{"formula": "tetragonal yttrium digermanate", "case": "negative charge carriers (e⁻)", "xc": "r²SCAN + SOC", "Seebeck coefficient S at T = 300 K and doping concentration 1e+18 cm⁻³ [uV/K]": -398, "Seebeck coefficient S at T = 300 K and doping concentration 1e+19 cm⁻³ [uV/K]": -208, "Seebeck coefficient S at T = 300 K and doping concentration 1e+20 cm⁻³ [uV/K]": -66}
{"formula": "Ag6SbAsS6", "sg": "R3", "case": "electrons", "xc": "r²SCAN + SOC", "Seebeck coefficient S at T = 300 K and doping concentration 1e+18 cm⁻³ [uV/K]": -490, "Seebeck coefficient S at T = 300 K and doping concentration 1e+19 cm⁻³ [uV/K]": -295, "Seebeck coefficient S at T = 300 K and doping concentration 1e+20 cm⁻³ [uV/K]": -126, "Seebeck coefficient S at T = 300 K and doping concentration 1e+21 cm⁻³ [uV/K]": -45}
{"formula": "Mg2FeNbO6", "sg": "R3", "xc": "r²SCAN+U", "maximum phonon wavenumber [cm⁻¹]": 795, "maximum ωLO(Γ) [cm⁻¹]": 789, "⟨ωph⟩ [cm⁻¹]": 381, "first-moment Debye temperature [K]": 731, "width of the largest phonon bandgap [cm⁻¹]": 61, "zero-point energy correction [meV/atom]": 70.8}
{"formula": "cobalt diphosphide", "sg": "P21/c", "xc": "r²SCAN + SOC", "remark": "The undoped crystal's own electrons and holes change the coefficient by 10 μV/K or more up to 10¹⁹ per cm³ at 600 K and up to 10²⁰ at 900 K, and the second set's often at heavier doping and lower temperature too. Those values hang on the gap, and on giving electrons and holes the same relaxation time. r2SCAN usually makes a gap too narrow. HSE06 gives these bands a gap of 0.77 eV", "intrinsic S at 300 K [uV/K]": 242, "intrinsic S at 600 K [uV/K]": 97, "intrinsic S at 900 K [uV/K]": 46}
{"formula": "AgZnCo2F8 (silver zinc cobalt fluoride)", "sg": "Cmmm", "xc": "HSE06", "high-frequency dielectric constant": 3.09, "optical refractive index": 1.76, "double refraction": 0.157, "optical reflectivity at photon energies below Eg": 0.076, "clamped-ion polarisability [Å³ per formula unit]": 14.5}
{"formula": "Sr3NF3", "sg": "Pm-3m", "xc": "r2SCAN", "remark": "without LO-TO splitting", "top zone-centre optical mode [cm⁻¹]": 290}
{"formula": "jarandolite CaB3O4(OH)3", "xc": "r2SCAN", "frequency of the strongest IR mode [cm⁻¹]": 3261, "infrared intensity IIR of the strongest IR-active phonon [km/mol]": 1456, "total intensity of the IR-active modes [km/mol]": 13378, "highest polar LO phonon frequency [cm⁻¹]": 3709}
{"formula": "BaIr2P2 (barium iridium phosphide)", "sg": "I4/mmm", "xc": "r2SCAN", "Tc assuming an effective Coulomb repulsion μ* of 0.10 [K]": 3.4, "Tc assuming an effective Coulomb repulsion μ* of 0.16 [K]": 1.4}
{"formula": "WMo2S6 (tungsten molybdenum sulfide)", "sg": "P3m1", "case": "negative charge carriers (e⁻)", "xc": "HSE06 + SOC", "Seebeck coefficient S at T = 600 K and doping concentration 1e+18 cm⁻³ [uV/K]": -659, "Seebeck coefficient S at T = 600 K and doping concentration 1e+19 cm⁻³ [uV/K]": -462, "Seebeck coefficient S at T = 600 K and doping concentration 1e+20 cm⁻³ [uV/K]": -269, "Seebeck coefficient S at T = 600 K and doping concentration 1e+21 cm⁻³ [uV/K]": -112}
{"formula": "AgNi2VS4 (silver nickel vanadium sulfide)", "sg": "P-42m", "case": "600 K", "xc": "r2SCAN", "cutoff frequency for 50% of the phonon heat transport [cm⁻¹]": 29, "cutoff frequency for 90% of the phonon heat transport [cm⁻¹]": 87}
{"formula": "SrFeP2O7", "sg": "P21/c", "xc": "r²SCAN+U", "energy above the convex hull [meV/atom]": 0.0, "ρ_calc [g/cm^3]": 3.73}
{"formula": "Ba2Sn", "sg": "Pnma", "xc": "r2SCAN", "average second-order on-site IFC of Ba atoms [N/m]": 41, "average second-order on-site IFC of Sn atoms [N/m]": 50}
{"formula": "ScRhIrSi2 (scandium rhodium iridium silicide)", "sg": "I-4m2", "xc": "r2SCAN", "Tc assuming an effective Coulomb repulsion μ* of 0.10 [K]": 0.35, "Tc assuming an effective Coulomb repulsion μ* of 0.16 [K]": 0.00}
{"formula": "SnB5O7F3", "sg": "Cmc21", "xc": "r2SCAN", "high-frequency dielectric constant": 2.75, "optical refractive index": 1.66, "double refraction": 0.141, "optical reflectivity at photon energies below Eg": 0.061, "clamped-ion polarisability [Å³ per formula unit]": 15.4, "highest polar LO phonon frequency [cm⁻¹]": 1484}
{"formula": "CaAg2SiTe4", "sg": "I-42m", "case": "negative charge carriers (e⁻)", "xc": "r²SCAN + SOC", "Seebeck coefficient S at T = 300 K and doping concentration 1e+18 cm⁻³ [uV/K]": -509, "Seebeck coefficient S at T = 300 K and doping concentration 1e+19 cm⁻³ [uV/K]": -314, "Seebeck coefficient S at T = 300 K and doping concentration 1e+20 cm⁻³ [uV/K]": -137, "Seebeck coefficient S at T = 300 K and doping concentration 1e+21 cm⁻³ [uV/K]": -55}
{"formula": "schafarzikite-type MgSb2O4", "case": "300 K", "xc": "r2SCAN", "a-axis lattice thermal conductivity of a single 100 nm grain [W/(m·K)]": 2.6, "κL ∥ b (within one 100 nm grain) [W/(m·K)]": 2.6, "grain-interior phonon thermal conductivity parallel to c at 100 nm grain size [W/(m·K)]": 4.5}
{"formula": "Cs4SrI6 (cesium strontium iodide)", "sg": "R-3c", "xc": "r²SCAN+rVV10", "one-dimensional rms displacement of Cs atoms at 298 K [Å]": 0.194, "one-dimensional rms displacement of Sr atoms at 298 K [Å]": 0.149, "one-dimensional rms displacement of I atoms at 298 K [Å]": 0.180}
{"formula": "Ba2ZrSnO6 (barium zirconium tin oxide)", "sg": "Fm-3m", "case": "negative charge carriers (e⁻)", "xc": "r²SCAN + SOC", "Seebeck coefficient S at T = 300 K and doping concentration 1e+18 cm⁻³ [uV/K]": -488, "Seebeck coefficient S at T = 300 K and doping concentration 1e+19 cm⁻³ [uV/K]": -292, "Seebeck coefficient S at T = 300 K and doping concentration 1e+20 cm⁻³ [uV/K]": -120, "Seebeck coefficient S at T = 300 K and doping concentration 1e+21 cm⁻³ [uV/K]": -42}
{"formula": "YBiO4 (yttrium bismuth oxide)", "sg": "P2/c", "xc": "r²SCAN + SOC", "remark": "The undoped crystal's own electrons and holes change the coefficient by 10 μV/K or more up to 10¹⁸ per cm³ at 900 K, and the second set's often at heavier doping and lower temperature too. Those values hang on the gap, and on giving electrons and holes the same relaxation time. r2SCAN usually makes a gap too narrow. HSE06 gives these bands a gap of 2.20 eV", "Seebeck coefficient along the most conductive principal axis at 900 K without doping [uV/K]": -587, "zero-doping Seebeck coefficient at 900 K in the second most conductive principal direction [uV/K]": -529, "900 K undoped thermopower along the axis of third-highest σ [uV/K]": -664}
{"formula": "alpha-cuprous tetrachloroaluminate", "case": "negative charge carriers (e⁻)", "xc": "HSE06 + SOC", "Seebeck coefficient S at T = 600 K and doping concentration 1e+18 cm⁻³ [uV/K]": -470, "Seebeck coefficient S at T = 600 K and doping concentration 1e+19 cm⁻³ [uV/K]": -275, "Seebeck coefficient S at T = 600 K and doping concentration 1e+20 cm⁻³ [uV/K]": -108}
{"formula": "Zr2NiRuSb2 (zirconium nickel ruthenium antimonide)", "sg": "I-42d", "xc": "r2SCAN", "phonon frequency ω of the mode with the highest Raman intensity [cm⁻¹]": 216, "percentage contribution of the strongest mode to the total integrated Raman intensity": 18, "Raman scattering efficiency S of the strongest mode [×10⁻⁹ per cm per sr]": 2300, "total Raman scattering efficiency [×10⁻⁹ per cm per sr]": 13000, "orientationally averaged clamped-ion permittivity": 17.47}
{"formula": "Sr7Y6SF30", "sg": "R-3", "xc": "r2SCAN", "u_rms,∥c(Sr, 298 K) [Å]": 0.131, "rms displacement of Sr perpendicular to c at 298 K [Å]": 0.090, "u_rms,∥c(Y, 298 K) [Å]": 0.071, "rms displacement of Y perpendicular to c at 298 K [Å]": 0.069, "u_rms,∥c(S, 298 K) [Å]": 0.093, "rms displacement of S perpendicular to c at 298 K [Å]": 0.085}
{"formula": "Ag2HgSnTe2Se2", "sg": "C2", "xc": "r²SCAN+rVV10", "ΔEf [eV atom⁻¹]": -0.2}
{"formula": "LiSrP (lithium strontium phosphide)", "sg": "P63/mmc", "xc": "r2SCAN", "dω_max/dP [cm-1/GPa]": 11.5, "mode gamma of the highest-energy phonon": 1.33, "minimum phonon Gruneisen parameter with a low-frequency cutoff of 50 cm-1": -0.08, "K0 [GPa]": 47}
{"formula": "SbS2", "sg": "C2/m", "xc": "r²SCAN+rVV10", "F_vib(50 K) [meV/atom]": 34, "F_vib(100 K) [meV/atom]": 29, "F_vib(200 K) [meV/atom]": 9, "F_vib(298 K) [meV/atom]": -22, "F_vib(600 K) [meV/atom]": -158, "F_vib(1000 K) [meV/atom]": -397}
{"formula": "SrYCuTe3 (strontium yttrium copper telluride)", "sg": "Cmcm", "xc": "HSE06 + SOC", "undoped electrical conductivity over relaxation time along the a axis at 600 K [×10¹⁸ per Ω m s]": 0.00038, "undoped electrical conductivity over relaxation time along the a axis at 900 K [×10¹⁸ per Ω m s]": 0.017, "σb/τ (undoped, 600 K) [×10¹⁸ per Ω m s]": 0.00015, "σb/τ (undoped, 900 K) [×10¹⁸ per Ω m s]": 0.0071, "intrinsic σ/τ along c at 600 K [×10¹⁸ per Ω m s]": 0.00023, "intrinsic σ/τ along c at 900 K [×10¹⁸ per Ω m s]": 0.0095}
{"formula": "ditantalum pentoxide", "sg": "C2/m", "xc": "r2SCAN", "highest polar LO phonon frequency [cm⁻¹]": 1008}
{"formula": "Ba4BiPO", "sg": "I4mm", "case": "negative charge carriers (e⁻)", "xc": "HSE06 + SOC", "Seebeck coefficient S at T = 600 K and doping concentration 1e+18 cm⁻³ [uV/K]": -440, "Seebeck coefficient S at T = 600 K and doping concentration 1e+19 cm⁻³ [uV/K]": -250, "Seebeck coefficient S at T = 600 K and doping concentration 1e+20 cm⁻³ [uV/K]": -100}
{"formula": "CaAg2", "sg": "Imma", "xc": "r2SCAN", "Tc assuming an effective Coulomb repulsion μ* of 0.10 [K]": 0.00, "Tc assuming an effective Coulomb repulsion μ* of 0.16 [K]": 0.00}
{"formula": "FeSi-type osmium monosilicide", "case": "negative charge carriers (e⁻)", "xc": "r²SCAN + SOC", "remark": "The undoped crystal's own electrons and holes change the coefficient by 10 μV/K or more up to 10¹⁸ per cm³ at 300 K, up to 10²⁰ at 600 K and up to 10²¹ at 900 K, and the second set's often at heavier doping and lower temperature too. Those values, of which some even have their sign reversed, hang on the gap, and on giving electrons and holes the same relaxation time. HSE06 gives these bands a gap of 0.77 eV", "Seebeck coefficient S at T = 900 K and doping concentration 1e+18 cm⁻³ [uV/K]": 39, "Seebeck coefficient S at T = 900 K and doping concentration 1e+19 cm⁻³ [uV/K]": 28, "Seebeck coefficient S at T = 900 K and doping concentration 1e+20 cm⁻³ [uV/K]": -75, "Seebeck coefficient S at T = 900 K and doping concentration 1e+21 cm⁻³ [uV/K]": -217}
{"formula": "La3CuGeS7", "sg": "P63", "xc": "r2SCAN", "La-projected ⟨ωph⟩ [cm⁻¹]": 109, "Cu-projected ⟨ωph⟩ [cm⁻¹]": 139, "Ge-projected ⟨ωph⟩ [cm⁻¹]": 213, "S-projected ⟨ωph⟩ [cm⁻¹]": 237}
{"formula": "half-Heusler ScNiSb", "sg": "F-43m", "xc": "r2SCAN", "remark": "signs depend on the cell's orientation", "r41 (electronic contribution) [pm/V]": 2.08}